First-principles data

orthorhombic AlCsS₂ in Ama2 by GGA-PBEsol => εs 8
trigonal BiLaO₆Rh in P312 by MACE-MPA-0 (machine-learned potential) => ΔHf -1.8 eV atom⁻¹